Simulation summary

1. AlTiPN4 in R3, rhombohedral: DFT-HSE06 theoretical band gap 3.24 eV
2. NaAc3CdO6 in R3m, rhombohedral: DFT-r2SCAN formation enthalpy -2.80 eV atom⁻¹
3. Cu4Si4As4SeS3 in Pm, monoclinic: DFT-HSE06 formation enthalpy -0.35 eV atom⁻¹
4. KNb3Mo2O14 in R-3m, rhombohedral, (0001) slab: DFT-r2SCAN surface energy σ 0.09 J m-2
5. TlBaPtTaO6 in F-43m, cubic: DFT-r2SCAN magnetic moment per atom 0.00 μB/atom
6. Ba2SrNiNb2O9 in P-3m1, trigonal: DFT-HSE06 theoretical band gap 4.20 eV
7. Mn2SiN3 in Cmc21, orthorhombic: r²SCAN, with faces that a learned potential relaxed and DFT didn't 5 nm particle formation energy from slabs optimized with a machine learning potential rather than DFT -0.668 eV atom⁻¹
8. Ba2Ac2GeSe2S in Pmma, (100) surface: DFT-r2SCAN surface energy σ 0.43 J m-2